DFT-PBEsol run on Nb₂CN (R3̄m), (112̄0) slab, 6.3-Å-thick slab finished: E_vac − EF = 3.72 eV
DFT-PBEsol run on 1T-TiSSe, two-dimensional crystal, 5-layer slab finished: E_vac − EF = 5.56 eV
DFT-PBEsol run on Cu₃Al₂ (C2/m), (001) slab, 8.6-Å-thick slab finished: E_vac − EF = 4.13 eV
DFT (LDA) run on TaVN₂ (Imm2), (100) slab, 8.5-Å-thick slab finished: E_vac − EF = 4.53 eV
DFT-PBE run on anti-CdI2-type Ti2O (P-3m1), (11-20) surface, 6.0 Å film finished: E_vac − EF = 3.16 eV
DFT (LDA) run on manganese gallium sulfide (R3m), two-dimensional crystal, 1 ML (remark: doubtful) finished: E_vac − EF = 5.72 eV
DFT-PBE run on ZrGa₃ (I4/mmm), (100) slab, 3.9-Å-thick slab finished: E_vac − EF = 3.90 eV
DFT-PBE run on ZrSnTe₁₀, two-dimensional crystal (remark: doubtful) finished: E_vac − EF = 5.04 eV
DFT (r2SCAN) run on Ti₂Pd₃ (Cmcm), (001) slab, 4.6-Å-thick slab (remark: doubtful: the cells may differ in a second way, such as a distortion that only some of them made, so their differences needn't come from the stated change) finished: E_vac − EF = 4.34 eV
DFT-PBEsol run on hafnium monosilicide, (100)-cut slab, t ≈ 10 Å, outermost Hf atoms replaced with Pt finished: E_vac − EF = 4.92 eV
DFT (LDA) run on Si₃C₂Ge (I4̄m2), (100) slab, 4.9-Å-thick slab finished: E_vac − EF = 5.03 eV
DFT-PBEsol run on FeCoPd (I4mm), (110) surface, 7.8 Å film finished: E_vac − EF = 4.80 eV
HSEsol run on ScCd₃, (0001)-cut slab, t ≈ 10 Å, outermost Cd atoms replaced with Mg (remark: doubtful: this k-mesh is coarse for a metal) finished: E_vac − EF = 4.02 eV
RPBE run on La₂AgCuSi₂ (P6̄m2), (112̄0) slab, 8.5-Å-thick slab finished: E_vac − EF = 2.85 eV
DFT-PBE run on ReCoP (Pnma), (010) surface, 7.6 Å film finished: E_vac − EF = 5.04 eV
DFT-PBE run on D019 Ni₃Sn, (0001) slab, 6.3-Å-thick slab finished: E_vac − EF = 4.54 eV
DFT-PBE run on TaWSi₄ (Cmmm), (010) slab, 11.9-Å-thick slab finished: E_vac − EF = 4.43 eV
DFT-PBE run on AgRu (P6̄m2), (112̄0) slab, 6.7-Å-thick slab finished: E_vac − EF = 4.31 eV
DFT-PBE run on ZrTiN2 (P-6m2), (11-20) surface, 9.1 Å film finished: E_vac − EF = 3.47 eV
DFT-PBEsol run on bcc elemental tantalum, (111) slab, 10.4-Å-thick slab finished: E_vac − EF = 3.95 eV; vs lab value: work function 4 eV (bcc, single crystal, (111) face, thermionic emission)
DFT (r2SCAN) run on Fe₄Co (C2/m), (100) slab, 10.4-Å-thick slab (remark: doubtful) finished: E_vac − EF = 4.55 eV
DFT (r2SCAN) run on Zr₃TiN₂ (Amm2), (010) slab, 11.5-Å-thick slab finished: E_vac − EF = 3.35 eV
DFT-PBEsol run on Li2Ga, (010) film, about 9 Å thick, with Cd for the outermost Li finished: E_vac − EF = 4.17 eV
DFT-PBEsol run on Hf2TiC3 (P-3m1), (10-10) surface, 5.5 Å film finished: E_vac − EF = 3.79 eV
DFT-PBE run on Ni₂AuSn (Cmcm), (001) slab, 6.5-Å-thick slab finished: E_vac − EF = 4.74 eV
DFT-PBEsol run on orthorhombic TiNiSi (Pnma), (010) slab, 5.4-Å-thick slab finished: E_vac − EF = 4.59 eV
DFT (r2SCAN) run on AgInSn (P3m1), (112̄0) slab, 3.5-Å-thick slab finished: E_vac − EF = 4.45 eV
vdW-DF2 run on diplatinum silicide (P6̄2m), (101̄0) slab, 11.2-Å-thick slab finished: E_vac − EF = 5.13 eV; vs lab value: Pt2Si (I4/mmm): work function 5.6 eV
DFT-PBEsol run on CrB (Cmcm), (001) surface, 7.3 Å film (remark: doubtful) finished: E_vac − EF = 4.68 eV; vs lab value: CrB (Cmcm): work function 3.02 eV (extrapolated to 0 K from linear high-temperature dependence)
DFT (LDA) run on FePt2Hg (P4/mmm), (110) surface, 6.1 Å film finished: E_vac − EF = 4.89 eV
DFT (LDA) run on YCI, N on the C site in a sheet, 12.5% N substitution (remark: doubtful) finished: E_vac − EF = 4.67 eV
DFT-PBEsol run on HfMoN₂ (P6̄m2), (112̄0) slab, 7.2-Å-thick slab finished: E_vac − EF = 3.04 eV